| Formula | Symmetry | Method | Calculated Eg [eV] | experiment |
|---|---|---|---|---|
| Cl6 Cu1 K1 Mn1 | C2, monoclinic | HSE06 | 2.10 | - |
| Al1 Ba1 In1 Te4 | P4/nbm, tetragonal | HSE06 | 1.66 | - |
| Cl3 La2 O4 Ta1 | Pmmn, orthorhombic | HSE06 | 5.31 | - |
| I4 Tl2 Zn1 | P21, monoclinic | r2SCAN+rVV10 | 3.11 | - |
| Rb2Ce3O6 | C2/m | HSE06 | 0.00 | - |
| K3Pb2TaS6 | C2/m | HSE06 | 1.81 | - |
| Li4 Mo5 O17 | P-1, triclinic | HSE06 | 4.51 | - |
| Cr1 P1 V1 | Ima2, orthorhombic | r²SCAN | 0.00 | - |
| Ra3SeO6 | R-3 | HSE06 | 4.31 | - |
| Ca3Zn4Ge2 | C2/m | r²SCAN | 0.00 | - |
| C5H6FN3O3 | P21/m, monoclinic | HSE06 | 4.42 | - |
| calcium nitride (Ca3N2) | C2/m, monoclinic | HSE06 | 2.42 | Ca3N2 (α, anti-bixbyite, Ia-3): band gap 1.55 eV |